Computed values

formula & system & functional & remark & infrared band strength per cell for out-of-plane polarisation [km/mol] \\
\hline
(2×1) reconstruction of clean Si(001) & band of the Ge-H stretch of GeH bonded to three Si (one mode per cell) at the reacting site after the step GeH4(g) → GeH3* + H* (at neighbouring atoms of two dimers in one row (bare Ge and bare Ge)), slab model with a cell area of 2.4 nm² & rev-vdW-DF2 & not checked against measurements; the product may have lower forms & 17 \\
amorphous SiO$_{2}$ surface carrying 4.1 × 10¹⁴ OH/cm² & band of the Si-O stretch of OH bonded to Si (mixed with the motion of the slab's own bonds; one mode per cell) at the reacting site after the step O-H* + (O)2HfCl2* → (O)3HfCl* + HCl (earlier: HfCl4 binds at O-H and loses Cl as HCl, then the grafted group loses Cl as HCl to another O-H), slab model with a cell area of 1.5 nm² & r2SCAN+rVV10 & not checked against measurements; one small patch, and a learned potential made the glass; the product may have lower forms & 26 \\